Calculated properties

At the r²SCAN+D3(BJ) level, H8TiN2F6 [#164] (external pressure of 3 GPa) shows a 50th-percentile optical transition energy of 12.52 eV. At the PBEsol level, La2C2As4ClF [Pm] (at 2 GPa) shows a mean atomic volume of 19.4 Å^3/atom.